First-principles data

crystal & symmetry & system & functional & result \\
\hline
V2CO2 & I-4m2 & sheet, 2 layers & PBE+D3(BJ) & avg. NN distance r_NN 1.818 Å; height difference Δz between the highest and lowest atoms 10.52 Å; average interlayer distance d 6.316 Å \\
MgHgTe2 & R3m & neutral Mg vacancy, 28-atom cell, from the pure elements & r²SCAN & defect formation enthalpy ΔH_f 3.87 eV \\